Computed values

When an ordered monolayer of the phosphonic acid C12H27O3P (R-PO(OH)2 → RPO3H* + ½ H2, R = dodecyl) on (111) face of bare copper (surface density 5.21 molecules per nm², 2 in each cell) is calculated with rev-vdW-DF2, the gauche defect count of the molecular tails is 0 per cell, the average number of bonds between adsorbate and surface, N<sub>b</sub> is 2.5 per molecule and the mean bonding distance between oxygen in the molecule and copper in the surface is 2.08 angstrom. When an ordered monolayer of the thiol C11H22S (R-SH → RS* + H*, R = undec-10-enyl, H* on a surface anion) on bare m-HfO<sub>2</sub>(-111) surface (surface density 4.58 molecules per nm², 2 in each cell) is calculated with rev-vdW-DF2 (remark: protons moved, so the layer isn't quite the equation's product), the gauche defect count of the molecular tails is 0 per cell, the average number of bonds between adsorbate and surface, N<sub>b</sub> is 1 per molecule and the mean bonding distance between sulfur in the molecule and hafnium in the surface is 2.75 angstrom.